Calculations on ZnSnO2 in P4mm (at 1 GPa) with PBE+D3(BJ) yield an electron effective mass m* of 0.49 m0.